{"formula": "NbS₂", "sg": "P6₃/mmc, No. 194", "case": "nanosheet, 2L", "xc": "LDA", "mean density of states in a window of roughly ±0.2 eV centred on EF [states/eV per atom]": 0.808}
{"formula": "bcc Fe", "sg": "Im3̄m, No. 229", "case": "(001)-oriented surface, 5.7 Å thick", "xc": "GGA-PBE", "mean density of states in a window of roughly ±0.2 eV centred on EF [states/eV per atom]": 1.365, "spin polarisation in the vicinity of the Fermi level [%]": -66.89, "largest local magnetic moment (spin contribution) [μB]": 2.924}